Calculated properties

Task: estimate the HSE06 result for Cl on O's site in free-standing monolayer SnO (remark: the same atoms are lower as another defect; such sites, shapes and spins missed their lab check).
Answer: height of the Cl atom above the sheet's outer atomic plane (charge 0) 0.67 Å, Bader charge of the Cl atom (charge 0) -0.73 e, net spin moment (charge -1) 0.0 μB, distance from the Cl atom to its nearest neighbour, Sn (charge -1) 2.74 Å, height of the Cl atom above the sheet's outer atomic plane (charge -1) 0.55 Å and Bader charge of the Cl atom (charge -1) -0.71 e